First-principles data

crystal, space group, system, theory, remark, substitution energy [eV]
Ta₃Fe, Fm3̄m, "vanadium incorporated on the tantalum sublattice (next to 4 Fe and 4 Ta), sublattice concentration 1/24", DFT (PBE), doubtful: it includes the strain energy of another functional's geometry, 0.18
Hf₅NbC₆, P3̄m1, "tungsten incorporated on the niobium sublattice, sublattice concentration 1/4", r2SCAN+D3(BJ), -, 1.56
MgHgS2, R3m, "Ga substituting for Mg, 1 in 7", PET-OMat-S (machine-learned potential), -, 1.74
Al₃As₂Sb, I4̄m2, "sulfur incorporated on the antimony sublattice, sublattice concentration 1/5", DFT (PBE), -, -0.49